Simulation summary

rev-vdW-DF2 gives a CH3CH2CH3 surface species on tetragonal MoSi2(110) with Mo and Si in the outermost layer (remark: this method missed its lab check) an adsorption energy (negative if bound) of -0.49 eV and a formation energy (against CH4(g) and H2(g)) of 0.84 eV.

transition-state theory on r2SCAN+rVV10 gives the reaction O-H* + HfCpCl3 → O-HfCl3* + CpH (HfCpCl3 = trichloro(cyclopentadienyl)hafnium) on amorphous TiO2 surface bearing 4.1 OH groups per nm² (10 Pa gas pressure, 1.46 nm² cell) (remark: this method missed its lab check on sticking probabilities; one patch of a glass that a learned potential made; with estimated vibrations) a log10 of the prefactor of the reaction from the adsorbed state in s⁻¹ (250 °C) of 12.5 and a log10 of the rate constant of the reaction from the adsorbed state in s⁻¹ (250 °C) of 1.8.

r2SCAN+rVV10 predicts that one Xe atom in PSG with a cation fraction P/(P + Si) of 1/9 (model Si32P4O74) (most stable site in a single supercell, center 3 Å from the nearest unperturbed host atom, shortest guest–host distance d(Xe–O) = 3.25 Å) (remark: not checked against measurements; the glass is a bond-switching model; bonds of the glass change; counted from a lower form of the glass) has a solution energy (from the free gas, negative if bound) of -0.10 eV and a zero-point correction to the solution energy of 0.01 eV.

DD-PBE0 on HSE06 geometries gives the Sn–Fe complex (Sn_Si–Fe_i) in c-Si (charge +1, spin 3/2, about C2v symmetry, nucleus: Si with 4 Si at 2.34 to 2.41 Å and 1 Fe at 2.77 Å, 2.77 Å from the atom with the most spin, mean of 4 alike) (remark: the isotropic part lacks core polarization) an isotropic ²⁹Si hyperfine coupling a of -5.11 MHz and an axial ²⁹Si hyperfine coupling b (A∥ = a + 2b) of -0.45 MHz.

r2SCAN+rVV10 gives a free-standing (001) film of 6 cation layers cut from β (C2/m) Ga2O3 (indexed on a 12.2 × 3.0 × 5.8 Å cell, 2×1 cell, with 1 H2O taken up on each face per 37 Å² cell) (remark: not checked against measurements) a mean cation Bader charge in cation layer 1 (counted from the surface, mean of both faces) of 1.93 e, a mean cation Bader charge in cation layer 2 (counted from the surface, mean of both faces) of 1.95 e and a mean cation Bader charge in cation layer 3 (counted from the surface, mean of both faces) of 1.95 e.

HISS + one-dimensional multiphonon theory with HSE06 coupling predicts that substitutional Ru on the Ga site (RuGa) in wurtzite GaN (spin-polarized, total moment 3 μB at charge state 0 and 4 μB at charge state -1, not the lowest-energy structure but a metastable one at charge state 0) (remark: a lower electronic state was found; the spin is unsure; from an extrapolated curve; other routes probably dominate; such values missed their lab check badly, and real capture can be far faster) has a direct multiphonon capture cross-section at 300 K (hole capture at charge -1) of 1.3e-24 cm².

rev-vdW-DF2 gives silver replacing one host atom in the outermost plane of the iridium (100) surface (remark: this method missed its lab check on pure metals; the real surface reconstructs, unlike this one) a substitution energy (Ag taken from solid Ag, Ir returned to solid Ir) of -0.17 eV and a segregation energy (from the like site 3.8 Å deep, negative if this site is favored) of -1.55 eV.

DD-RSH-CAM gives a Ti interstitial (Ti_i) in zinc-blende CdS (remark: this charge state isn't settled) a distance from the Ti atom to its nearest neighbour, S (charge +4) of 2.27 Å, a distance from the Ti atom to its nearest neighbour, S (charge +3) of 2.36 Å and a distance from the Ti atom to its nearest neighbour, S (charge +2) of 2.48 Å.

B2GP-PLYP-D3(BJ)//ωB97X-D3(BJ) gives gaseous C2HF (name: fluoroacetylene) (remark: the ion is at best metastable) an adiabatic electron affinity of -0.28 eV.

r2SCAN+rVV10 gives octafluorocyclobutane adsorbed on bare Ru(0001) (0.99 intact molecules per nm²) a net Bader charge on the adsorbate of -0.10 e and a work function change on adsorption of -0.27 eV.

rev-vdW-DF2 predicts that Co(tmeda) adsorbed on Al/Co-terminated CoAl(110) (tmeda: tetramethylethylenediamine) has a shortest bond from adsorbate Co to surface Co of 2.30 Å, a shortest bond from adsorbate Co to surface Al of 2.67 Å, a longest Co-N bond length within the adsorbate of 2.24 Å, a C-N bond length within the adsorbate of 1.48 Å and a C-C bond length within the adsorbate of 1.51 Å.

rev-vdW-DF2 gives As_Se defect in a free-standing 2H-WSe2 monolayer a most stable charge with Fermi level in mid gap of -1 e.

rev-vdW-DF2 predicts that SiHCl* dissociation to SiCl* + H* at the (321) surface of molybdenum (remark: not checked against measurements) has a reaction energy (each species adsorbed separately) of -0.51 eV.

hybrid DFT (HSE06) gives lithium- and indium-codoped wurtzite ZnO, with 8.33% and 8.33% of cation sites occupied, respectively (fully relaxed, single Zn40Li4In4O48 SQS) (remark: this method missed its lab check) a calculated band gap (counting any defect levels) of 2.15 eV.

hybrid DFT (HSE06) predicts that an N vacancy near the interface of Si3N4 on the polar faces of GaN (5.5 Å into the amorphous Si3N4 from interface 1, the Ga face, (0001), of GaN against Si3N4, at a site bonded to 3 Si) (remark: one site in one model; a metastable level; the defect moves or rebonds away from this site; this method missed its lab check) has a transition level above valence band of GaN (+1/0) of 3.09 eV, a transition level below conduction band of GaN (+1/0) of 0.12 eV, a transition level above valence band of amorphous Si3N4 (+1/0) of 2.72 eV and a transition level below conduction band of amorphous Si3N4 (+1/0) of 1.73 eV.

scalar-relativistic Hartree-Fock gives a free pair of neutral krypton and lead atoms (lowest-energy state found, with respect to the isolated atoms) (remark: not checked against measurements; lacks spin-orbit coupling, which matters here) an interaction energy (1.8 Å apart) of 14.82 eV, an interaction energy (2 Å apart) of 7.630 eV, an interaction energy (2.2 Å apart) of 3.959 eV, an interaction energy (2.4 Å apart) of 2.058 eV, an interaction energy (2.6 Å apart) of 1.067 eV and an interaction energy (2.8 Å apart) of 0.549 eV.

DFT (r2SCAN) predicts that interstitial Ar diffusion in RuAl in Pm-3m, #221 (at the top of the highest barrier on the 3D diffusion pathway, 2 Al and 4 Ru neighboring Ar) has a Bader charge of Ar of -0.54 e and a Bader volume of Ar of 12.7 Å³.

ωB97X-D3(BJ) gives gaseous Ga(PH3)⁺ (singlet, cation of: (phosphine)gallium) a Hirshfeld charge on the Ga atom of 0.66 e and a Hirshfeld charge on the phosphine ligand of 0.34 e.

PBEsol at r2SCAN's lattice gives the C–H complex (C_Si–H_i) in 4H-SiC in P63mc, #186 (4H polytype, charge state +1, point group Cs) a bond length H-C (the shortest at the defect, 96-site cell, one k-point) of 1.105 Å and a mean distance from C to 3 C neighbours (for the defect's C, 96-site cell, one k-point) of 1.530 Å.

ωB97M-V/SMD//B3LYP-D4 predicts that Ge-H scission by HF (aq., Ge(SiH3)(OH)2-H cluster for SiGe) (microsolvated by 3 additional H2O, c(etchant) = 1 mol/L, direct path without an adduct) (remark: this method missed its lab check) has a Gibbs energy of the reactant complex relative to the separated reactants (25 °C) of 17.7 kJ/mol, a Gibbs energy of the transition state relative to the separated reactants (Ge-F forms, Ge-H breaks and H transfer, 25 °C) of 115.5 kJ/mol and a Gibbs energy of the product complex relative to the separated reactants (25 °C) of -16.7 kJ/mol.

ωB97M-V//ωB97X-D3(BJ) predicts that the product complex of the gas-phase ligand exchange TiBr4 + Al(N(CH3)2)3 → Ti(N(CH3)2)Br3 + Al(N(CH3)2)2Br (spin multiplicity 1) (remark: not checked against measurements) has an enthalpy at 298 K relative to the separated reactants of -182.7 kJ/mol.

transition-state theory on optB88-vdW//r2SCAN+rVV10 predicts that MoCl5 adsorbed on a full inhibitor layer of bis(dimethylamino)dimethylsilane (bound by SiMe2(NMe2)2 + H* → SiC4H12N* + C2H7N; 1.9 per nm²), less one molecule per cell, on disordered RuO2 layer on Ru(0001), with 3.8 OH per nm² (a model of ruthenium's native oxide) (1.57 nm² cell, gas at 10 Pa) (remark: not checked against measurements; its electronic state is in doubt; one patch of a glass that a learned potential made; with estimated vibrations) has a log10 of the equilibrium fractional coverage by the intact molecule, ignoring reactions (400 °C) of 0.0.

B2GP-PLYP-D3(BJ)//ωB97X-D3(BJ) predicts that the dissociation of AlFCl into AlCl and F in the gas phase (remark: not checked against measurements) has a bond dissociation energy at 0 K of 4.64 eV.

hybrid DFT (HSE06) predicts that orthorhombic Pca2_1 ZrO2 with La and Al on 3.12% and 3.12% of the cation sites and compensating V_O on 1.56% of the O sites (σ = 0, Zr30LaAlO63 SQS (one configuration), monodomain, direction 1 = longest axis, direction 3 = +P defined from the fluorite structure) (remark: not checked against measurements) has a piezoelectric constant d33 of -1.9 pm/V, a piezoelectric constant d31 of -3.5 pm/V, a piezoelectric constant d32 of -3.5 pm/V, a piezoelectric constant d15 of -3.7 pm/V, a piezoelectric constant d24 of 6.2 pm/V and a piezoelectric constant d33,f of a clamped film (along c) of -3.98 pm/V.